Simulation summary

Formula & Symmetry & System & Functional & Remark & Formation energy [eV] \\
\hline
WSSe & #187 & neutral Se vacancy defect (Vac$_\text{Se}$), 24-atom cell, chemical potentials of the pure elements & LDA & doubtful: it includes the strain energy of another functional's geometry & 3.04 \\
V$_{3}$Mn$_{3}$Ga$_{2}$N$_{2}$ & #115 & neutral Mn-on-Ga antisite defect (Mn$_\text{Ga}$) (next to 4 Mn and 8 V), 40-atom cell, chemical potentials of the pure elements & PET-OMat-S (machine-learned potential) & - & 0.41 \\